Si (elemental silicon), complex of substitutional Zn and substitutional C, trigonal C_3v center, charge q = 0 by PBEsol at r2SCAN's lattice (remark: another spin is lower in r2SCAN) => average C–Si bond length (3 bonds of the defect C, 64-site supercell, single k-point) 1.947 Å